Relaxed structures from a DFT study of an ordered monolayer of the thiol C12H23F3S (R-SH → RS* + ½ H2, R = 12,12,12-trifluorododecyl) on bare Ni(111)

They can include metastable forms, forms that only their symmetry keeps from distorting, and reference structures, such as a clean host or a free molecule. Many lattices were held, and may come from another functional. Learned potentials proposed many of the starting structures, and made any amorphous part.

A slab (12 C, 3 F, 22 H, 16 Ni and 1 S atoms, net moment 10.1 μB), relaxed in rev-vdW-DF2 with the first 8 atoms held:
54
Lattice="-2.4503 4.244 0 -4.9006 0 0 0 0 42" pbc="T T F"
Ni -4.901 1.415 1
Ni -2.45 1.415 1
Ni -6.126 3.537 1
Ni -3.675 3.537 1
Ni -3.675 0.707 3.001
Ni -1.225 0.707 3.001
Ni -4.901 2.829 3.001
Ni -2.45 2.829 3.001
Ni -2.447 0 5.009
Ni -0.005 0.002 5.024
Ni -1.225 2.12 5.005
Ni -3.682 2.123 5.051
Ni -2.454 1.419 7.021
Ni -6.112 3.529 6.981
Ni -4.875 1.422 7.093
Ni -3.66 3.494 7.096
S -1.066 0.596 8.774
H -3.801 0.069 9.783
C -4.821 0.167 10.191
H -2.688 2.288 10.24
H -4.859 1.054 10.847
C -2.832 3.155 10.909
H -3.918 3.221 11.111
H -5.891 2.957 12.037
C -2.081 2.947 12.227
H -2.204 0.788 12.288
C -2.456 1.648 12.937
H -2.277 3.803 12.901
H -3.555 1.61 13.074
H -5.578 1.54 14.166
C -1.776 1.489 14.296
H -4.303 3.571 14.398
H -2.04 2.352 14.938
C -2.139 0.195 15.021
H -3.24 0.136 15.132
H -0.384 0.131 16.287
C -1.486 0.078 16.398
H -4.011 2.162 16.564
H -1.767 0.959 17.008
C -4.307 3.05 17.156
H -5.409 2.993 17.256
H -2.567 3.018 18.447
C -3.67 2.984 18.543
H -3.764 0.833 18.813
H -3.95 3.89 19.114
C -4.074 1.75 19.348
H -5.175 1.713 19.426
H -2.36 1.736 20.7
C -3.458 1.777 20.747
F -5.961 3.664 21.099
H -3.726 2.704 21.271
C -3.887 0.643 21.627
F -0.352 0.584 21.785
F -3.348 0.711 22.87

A slab (12 C, 3 F, 22 H, 16 Ni and 1 S atoms, net moment 9.8 μB), relaxed in rev-vdW-DF2 with the first 8 atoms held:
54
Lattice="-4.9006 0 0 0 -4.244 0 0 0 42" pbc="T T F"
Ni -2.45 -2.829 1
Ni 0 -2.829 1
Ni -3.675 -0.707 1
Ni -1.225 -0.707 1
Ni -3.675 -3.537 3.001
Ni -1.225 -3.537 3.001
Ni -2.45 -1.415 3.001
Ni 0 -1.415 3.001
Ni -2.45 -4.242 5.008
Ni -3.678 -2.133 5.047
Ni -1.227 -2.124 5.026
Ni 0 0 5.004
Ni -3.677 -0.694 6.987
Ni -1.218 -0.715 7.017
Ni -4.874 -2.812 7.087
Ni -2.484 -2.788 7.089
S -1.244 -3.399 8.738
H -0.461 -1.451 9.973
H -2.923 -1.356 10.229
C -1.02 -2.352 10.269
H -0.391 -2.971 10.933
C -2.355 -2.017 10.911
H -2.952 -2.941 11.026
H -1.568 -0.427 12.159
C -2.166 -1.351 12.278
H -4.077 -0.335 12.359
H -1.562 -2.017 12.926
C -3.475 -1.02 12.989
H -4.08 -1.942 13.094
H -2.653 -3.718 14.261
C -3.258 -0.395 14.367
H -0.256 -3.608 14.515
H -2.647 -1.085 14.983
C -4.548 -0.068 15.116
H -0.258 -0.986 15.215
H -3.684 -2.797 16.397
C -4.296 -3.715 16.5
H -1.281 -2.669 16.7
H -3.68 -0.176 17.092
C -0.667 -3.386 17.279
H -1.283 -0.057 17.379
H -4.647 -1.906 18.56
C -0.375 -2.811 18.664
H -2.215 -1.7 18.915
H -4.665 -3.535 19.237
C -1.631 -2.462 19.463
H -2.277 -3.349 19.552
C -1.265 -1.929 20.85
H -0.594 -1.062 20.754
F -3.263 -0.631 20.963
H -0.72 -2.682 21.442
C -2.424 -1.464 21.688
F -3.216 -2.468 22.156
F -2.002 -0.754 22.772

A slab (12 C, 3 F, 22 H, 16 Ni and 1 S atoms, net moment 10 μB), relaxed in rev-vdW-DF2 with the first 8 atoms held:
54
Lattice="-2.4503 4.244 0 -4.9006 0 0 0 0 42" pbc="T T F"
Ni -4.901 1.415 1
Ni -2.45 1.415 1
Ni -6.126 3.537 1
Ni -3.675 3.537 1
Ni -3.675 0.707 3.001
Ni -1.225 0.707 3.001
Ni -4.901 2.829 3.001
Ni -2.45 2.829 3.001
Ni -0.007 0.006 5.011
Ni -6.123 2.128 5.029
Ni -3.681 2.126 5.009
Ni -4.905 4.237 5.033
Ni -2.458 1.421 6.979
Ni -4.908 1.465 7.079
Ni -6.148 3.542 7.074
Ni -3.713 3.522 7.066
S -4.925 0.076 8.73
H -5.219 3.998 9.852
H -1.532 1.866 10.212
C -6.261 4.007 10.208
H -3.969 0.637 10.863
C -1.76 2.71 10.888
H -2.856 2.701 11.045
H -4.86 2.55 12.09
C -5.957 2.521 12.235
H -1.178 0.361 12.284
C -1.444 1.219 12.931
H -6.196 3.375 12.898
H -2.546 1.181 13.04
H -4.595 1.097 14.201
C -0.797 1.05 14.305
H -3.346 3.133 14.378
H -5.974 1.91 14.946
C -3.632 3.996 15.01
H -4.735 3.946 15.105
H -6.796 3.897 16.299
C -2.999 3.851 16.393
H -3.093 1.69 16.513
H -0.831 0.478 17.016
C -3.389 2.567 17.121
H -4.493 2.517 17.206
H -1.666 2.499 18.432
C -2.77 2.465 18.514
H -2.861 0.308 18.728
H -3.055 3.355 19.106
H -4.284 1.167 19.34
C -3.183 1.209 19.281
C -2.589 1.202 20.69
H -1.49 1.165 20.659
F -5.105 3.083 20.975
H -2.867 2.115 21.235
C -3.027 0.047 21.536
F -6.842 4.236 21.691
F -2.49 0.077 22.782

A slab (12 C, 3 F, 22 H, 20 Ni and 1 S atoms, net moment 12.4 μB), relaxed in rev-vdW-DF2 with the first 10 atoms held:
58
Lattice="-6.1257 2.122 0 0 -4.244 0 0 0 42" pbc="T T F"
Ni -2.45 -2.829 1
Ni 0 -2.829 1
Ni -3.675 -0.707 1
Ni -1.225 -0.707 1
Ni -4.901 1.415 1
Ni -1.225 -3.537 3.001
Ni -4.901 -1.415 3.001
Ni -2.45 -1.415 3.001
Ni 0 -1.415 3.001
Ni -3.675 0.707 3.001
Ni -3.665 -2.127 5.03
Ni -1.236 -2.113 5.041
Ni -4.904 -0.006 5.006
Ni -2.446 0.005 5.023
Ni -0.005 -0.004 5.015
Ni -6.113 -0.702 6.996
Ni -3.704 -0.723 7.005
Ni -4.905 1.409 7.001
Ni -2.485 -2.827 7.12
Ni -1.213 -0.713 7.09
S -1.867 0.303 8.894
H -6.123 -0.237 9.129
H -5.146 -2.46 9.747
C -0.527 -3.046 9.823
H -1.072 -2.41 10.542
C -5.664 -1.846 10.512
H -4.086 -0.376 10.602
H -0.068 -0.424 11.184
H -3.104 -2.565 11.327
C -4.63 -1.04 11.301
H -5.149 -0.378 12.02
C -3.623 -1.909 12.05
H -2.066 -0.417 12.135
H -4.158 -2.587 12.743
C -2.603 -1.087 12.834
H -1.062 -2.607 12.919
H -3.135 -0.417 13.537
C -1.594 -1.929 13.613
H -0.023 -0.445 13.685
H -2.134 -2.592 14.315
C -0.579 -1.093 14.39
H -5.194 -0.517 14.54
H -1.115 -0.404 15.069
H -4.079 -2.637 15.247
C -5.719 0.194 15.206
H -0.156 -2.55 15.927
C -4.697 1.036 15.967
H -3.21 -0.509 16.267
H -5.229 1.784 16.577
C -3.791 0.206 16.876
H -2.229 -2.523 17.017
H -4.416 -0.387 17.566
C -2.843 -3.15 17.682
F -1.095 -0.527 17.826
H -3.41 -2.474 18.342
C -1.887 0.335 18.562
F -1.026 -3.095 19.235
F -2.531 -0.428 19.496

A slab (12 C, 3 F, 22 H, 20 Ni and 1 S atoms, net moment 12.3 μB), relaxed in rev-vdW-DF2 with the first 10 atoms held:
58
Lattice="-6.1257 2.122 0 0 -4.244 0 0 0 42" pbc="T T F"
Ni -2.45 -2.829 1
Ni 0 -2.829 1
Ni -3.675 -0.707 1
Ni -1.225 -0.707 1
Ni -4.901 1.415 1
Ni -1.225 -3.537 3.001
Ni -4.901 -1.415 3.001
Ni -2.45 -1.415 3.001
Ni 0 -1.415 3.001
Ni -3.675 0.707 3.001
Ni -3.668 -2.131 5.027
Ni -1.231 -2.122 5.034
Ni -4.913 -0.011 5.023
Ni -2.45 0 5.027
Ni -0.005 -0.004 5.01
Ni -3.702 -0.7 7.003
Ni -4.891 1.407 6.999
Ni -2.501 -2.784 7.093
Ni -6.104 -0.716 7.064
Ni -1.2 -0.738 7.06
S -1.265 -3.503 8.722
H -4.514 -0.495 9.62
H -0.602 -1.64 10.103
C -0.46 -2.727 10.221
H -4.997 -2.078 10.239
C -5.126 -0.99 10.4
H -1.072 -3.077 11.07
H -2.521 -0.506 11.313
C -4.628 -0.613 11.798
H -3.06 -2.097 11.854
C -3.176 -1.013 12.049
H -4.745 0.477 11.956
H -5.27 -1.096 12.56
H -0.593 -0.583 13.098
C -2.725 -0.698 13.474
H -1.159 -2.188 13.568
H -2.847 0.386 13.669
C -1.287 -1.109 13.782
H -3.405 -1.204 14.188
H -4.874 1.418 14.93
C -0.894 -0.831 15.232
H -5.451 -0.196 15.361
H -1.03 0.247 15.451
C -5.59 0.88 15.583
H -1.596 -1.362 15.906
H -3.098 -2.984 16.895
C -5.263 1.149 17.051
H -3.714 -0.363 17.239
H -5.382 -2.015 17.259
C -3.862 0.707 17.472
H -6.013 0.644 17.685
F -1.267 -3.104 18.687
C -3.651 0.953 18.969
H -3.827 -2.234 19.213
F -2.045 -0.747 19.446
C -2.27 0.604 19.461
H -4.364 0.362 19.569
F -2.055 -3.226 20.74

A slab (12 C, 3 F, 22 H, 20 Ni and 1 S atoms, net moment 12.3 μB), relaxed in rev-vdW-DF2 with the first 10 atoms held:
58
Lattice="-6.1257 2.122 0 0 -4.244 0 0 0 42" pbc="T T F"
Ni -2.45 -2.829 1
Ni 0 -2.829 1
Ni -3.675 -0.707 1
Ni -1.225 -0.707 1
Ni -4.901 1.415 1
Ni -1.225 -3.537 3.001
Ni -4.901 -1.415 3.001
Ni -2.45 -1.415 3.001
Ni 0 -1.415 3.001
Ni -3.675 0.707 3.001
Ni -6.115 -2.124 5.025
Ni -3.674 -2.114 5.042
Ni -1.232 -2.125 5.018
Ni -4.894 0.005 5.017
Ni -2.451 0.004 5.016
Ni -0.014 -2.833 7.002
Ni -1.223 -0.709 7.007
Ni -2.401 -2.818 7.06
Ni -3.672 -0.715 7.067
Ni -4.96 1.428 7.083
S -3.785 0.692 8.72
H -5.267 -0.844 9.855
C -4.495 -0.156 10.237
H -2.894 -1.582 10.354
H -4.974 0.652 10.818
C -3.415 -0.878 11.028
H -1.85 0.621 10.98
C -2.397 0.019 11.731
H -3.926 -1.501 11.79
H -0.859 -1.485 11.903
H -2.924 0.741 12.384
H -5.99 -1.39 12.634
C -1.402 -0.786 12.566
H -1.957 -1.426 13.28
C -0.402 0.072 13.34
H -4.957 0.711 13.457
H -0.951 -3.495 14.023
C -5.518 1.375 14.143
H -3.98 -1.353 14.257
H -6.06 0.697 14.83
C -4.534 -2.019 14.945
H -3.012 0.691 15.097
H -5.093 -1.35 15.625
C -3.544 -2.847 15.764
H -1.903 -1.435 15.813
C -2.529 -2.001 16.531
H -4.104 0.769 16.482
H -1.052 -3.551 16.856
H -3.065 -1.248 17.131
C -1.631 -2.825 17.454
H -0.066 -1.311 17.582
H -2.261 -3.406 18.149
C -0.679 -1.933 18.253
F -5.05 -1.425 18.397
H -1.242 -1.252 18.91
C -5.846 -0.566 19.134
F -4.989 0.253 19.805
F -0.359 -3.452 20.069

A slab (12 C, 3 F, 22 H, 24 Ni and 1 S atoms, net moment 14.8 μB), relaxed in rev-vdW-DF2 with the first 12 atoms held:
62
Lattice="-1.2251 6.366 0 -4.9006 0 0 0 0 42" pbc="T T F"
Ni -4.901 1.415 1
Ni -2.45 1.415 1
Ni -3.675 3.537 1
Ni -1.225 3.537 1
Ni -4.901 5.659 1
Ni -2.45 5.659 1
Ni -3.675 0.707 3.001
Ni -1.225 0.707 3.001
Ni -4.901 2.829 3.001
Ni -2.45 2.829 3.001
Ni -3.675 4.951 3.001
Ni -1.225 4.951 3.001
Ni -3.673 2.118 5.006
Ni -1.223 2.127 5.028
Ni -4.906 4.244 5.029
Ni -2.448 4.24 5.019
Ni -6.12 6.361 5.011
Ni -3.668 6.352 5.036
Ni -4.894 1.422 7.006
Ni -2.448 1.404 7.007
Ni -3.68 3.506 6.998
Ni -2.448 5.658 7.047
Ni -1.248 3.468 7.096
Ni -4.867 5.705 7.071
S -1.197 4.892 8.718
H -2.053 0.644 9.336
H -3.266 4.577 9.925
C -2.391 5.217 10.125
C -1.562 0.307 10.273
H -0.665 0.944 10.395
H -3.523 2.243 10.654
H -1.865 4.841 11.02
H -4.622 6.191 11.301
C -2.526 0.494 11.442
C -3.016 1.931 11.59
H -2.144 2.603 11.704
H -4.963 3.871 12.049
H -2.042 0.171 12.385
H -4.827 1.425 12.658
C -3.959 2.102 12.778
C -4.457 3.53 12.973
H -3.589 4.205 13.108
H -1.502 5.481 13.531
H -3.446 1.768 13.702
H -1.379 3.01 14.016
C -5.4 3.666 14.166
C -5.875 5.094 14.424
H -4.997 5.756 14.562
H -1.72 0.633 15.108
H -4.895 3.285 15.073
H -2.762 4.524 15.497
C -1.887 5.184 15.645
C -1.139 0.234 15.96
H -0.274 0.906 16.09
H -1.355 4.772 16.524
F -3.184 2.235 16.61
H -4.125 5.993 17.099
C -1.999 0.252 17.226
C -2.463 1.627 17.618
F -1.425 2.471 17.906
H -2.664 6.213 18.085
F -3.277 1.607 18.715

A slab (12 C, 3 F, 22 H, 24 Ni and 1 S atoms, net moment 14.9 μB), relaxed in rev-vdW-DF2 with the first 12 atoms held:
62
Lattice="-1.2251 6.366 0 -4.9006 0 0 0 0 42" pbc="T T F"
Ni -4.901 1.415 1
Ni -2.45 1.415 1
Ni -3.675 3.537 1
Ni -1.225 3.537 1
Ni -4.901 5.659 1
Ni -2.45 5.659 1
Ni -3.675 0.707 3.001
Ni -1.225 0.707 3.001
Ni -4.901 2.829 3.001
Ni -2.45 2.829 3.001
Ni -3.675 4.951 3.001
Ni -1.225 4.951 3.001
Ni -3.682 2.118 5.015
Ni -1.221 2.11 5.03
Ni -2.447 4.238 5.005
Ni -4.901 4.255 5.031
Ni -6.117 6.365 5.029
Ni -3.675 6.358 5.018
Ni -2.453 1.417 7.001
Ni -3.673 3.539 7
Ni -1.229 3.525 7.004
Ni -2.451 5.624 7.004
Ni -4.926 1.427 7.096
Ni -4.874 5.622 7.127
S -4.235 0.397 8.875
H -2.178 1.779 9.096
H -4.256 3.158 9.702
C -2.974 1.428 9.788
H -2.059 4.057 10.321
H -2.496 0.745 10.509
C -3.66 2.607 10.459
C -2.667 3.573 11.111
H -4.382 2.232 11.211
H -4.147 5.133 11.32
H -1.907 6.208 11.73
H -1.957 3.014 11.752
C -3.379 4.637 11.947
C -2.44 5.684 12.549
H -2.732 0.84 12.846
H -3.941 4.137 12.762
H -1.654 5.177 13.142
H -0.451 1.903 13.228
C -1.936 0.339 13.432
C -1.009 1.392 14.039
H -3.688 6.169 14.247
H -2.472 2.976 14.255
H -0.241 0.889 14.658
H -5.151 4.007 14.763
C -1.738 2.436 14.886
C -0.793 3.443 15.546
H -2.327 1.923 15.668
H -2.318 4.938 15.904
H -4.923 2.9 16.125
H -4.988 6.063 16.263
C -1.518 4.425 16.469
C -5.467 5.469 17.061
H -2.009 3.864 17.283
F -1.089 0.709 17.368
H -4.66 4.991 17.642
C -0.021 0.087 17.979
F -4.079 1.088 18.379
F -1.739 5.865 19.106

A slab (12 C, 3 F, 22 H, 24 Ni and 1 S atoms, net moment 14.2 μB), relaxed in rev-vdW-DF2 with the first 12 atoms held:
62
Lattice="-7.3508 0 0 0 -4.244 0 0 0 42" pbc="T T F"
Ni -4.901 -2.829 1
Ni -2.45 -2.829 1
Ni 0 -2.829 1
Ni -6.126 -0.707 1
Ni -3.675 -0.707 1
Ni -1.225 -0.707 1
Ni -6.126 -3.537 3.001
Ni -3.675 -3.537 3.001
Ni -1.225 -3.537 3.001
Ni -4.901 -1.415 3.001
Ni -2.45 -1.415 3.001
Ni 0 -1.415 3.001
Ni -2.45 -4.242 5.018
Ni -6.123 -2.122 5.007
Ni -3.663 -2.117 5.039
Ni -1.232 -2.115 5.042
Ni -4.892 -0.003 5.019
Ni -0.004 0 5.018
Ni -7.321 -2.831 7.009
Ni -4.925 -2.832 6.998
Ni -6.125 -0.714 7.011
Ni -2.433 -2.837 7.089
Ni -3.722 -0.73 7.084
Ni -1.168 -0.724 7.07
S -2.556 -0.017 8.741
H -4.872 -2.284 9.416
H -5.316 -3.95 9.833
C -4.73 -3.078 10.18
C -3.259 -3.438 10.265
H -2.624 -2.55 10.427
H -6.825 -1.278 10.834
H -3.071 -4.166 11.072
H -7.35 -2.943 11.098
C -5.254 -2.601 11.537
C -6.712 -2.141 11.519
H -4.619 -1.769 11.905
H -5.141 -3.418 12.277
H -1.328 -0.304 12.355
H -1.964 -1.951 12.515
C -7.197 -1.768 12.921
C -1.27 -1.22 12.975
H -6.507 -1.015 13.354
H -7.123 -2.656 13.58
H -3.237 -3.678 13.896
H -3.859 -1.086 14.032
C -1.731 -0.911 14.398
C -3.154 -0.365 14.491
H -1.034 -0.188 14.862
H -1.656 -1.829 15.01
H -5.107 -2.889 15.41
H -5.719 -0.293 15.619
C -3.583 -0.082 15.931
C -5.012 -3.797 16.031
H -2.884 -3.599 16.384
H -3.48 -1.007 16.531
F -7.098 -2.022 16.625
C -5.395 -3.459 17.475
F -0.417 -3.877 17.559
C -6.797 -2.92 17.619
H -4.716 -2.688 17.876
H -5.314 -0.092 18.137
F -6.969 -2.268 18.812
